rev-vdW-DF2 gives cyclo[CH2CH2CH2CH2CH2CH2]* → cyclo[CH2CH2CH2CH2CH2CH]* + H* on Rh(100) a d_TS(C-H), breaking bond of 1.59 Å, a TS imaginary mode frequency with a frozen slab (absolute value) of 657 1/cm, a Bader charge on the adsorbate in the transition state (net) of 0.00 e and a ZPVE correction to the forward barrier height of -0.13 eV.